Calculated properties

| compound | space group | system | theory | result |
|---|---|---|---|---|
| KAt | P6_3/mmc | - | DSH | calculated minimum vertical band gap 5.723 eV |
| wurtzite GeC | P6_3mc | (0001) in-plane biaxial strain of -2.25%, no out-of-plane cell relaxation | GW (G₀W₀@PBE) | calculated minimum vertical band gap 4.618 eV |
| stannite-type CuMn2InSe4 | I-42m | -1% uniaxial strain along [110] | hybrid DFT (HSE06) | calculated minimum vertical band gap 1.892 eV; hole effective mass (harmonic mean over directions) 0.589 m0; highest spin moment of any atom 4.508 μB; E(ε) − E(0) 0.407 meV atom⁻¹; tension-positive uniaxial stress -0.522 GPa |
| Zr2GeSiO8 | I-4 | - | MS2 | calculated minimum vertical band gap 4.618 eV |
| Ba2Ge2AsP3 | C2 | +1.6% uniaxial strain along [001] | DFT (r2SCAN) | calculated minimum vertical band gap 0.964 eV |
| SrMoO4 | I41/a | at 16 GPa | TASK | calculated minimum vertical band gap 4.589 eV |
| BaPdS2 | Cmcm | -3% biaxial strain in the (001) plane | PBE0 | calculated minimum vertical band gap 2.424 eV |
| CuNCO | Cmcm | - | hybrid DFT (HSE06) | calculated minimum vertical band gap 3.405 eV |